Calculated properties

Within N12, Pt$_{3}$Ag in #187 is found to have a D(E) averaged from about 0.4 eV below to about 0.4 eV above E$_{F}$ of 1.153 states/eV per atom.
Pb incorporated on the Tl sublattice ($\mathrm{Pb_{Tl}}$) (site 1 of 2) in KTl in #194 (1 in 16) was studied in DFT-r2SCAN (remark: doubtful), where its cell spin magnetic moment equals 0.004 μ_B and its maximum atom-resolved spin moment equals 0.109 μ_B.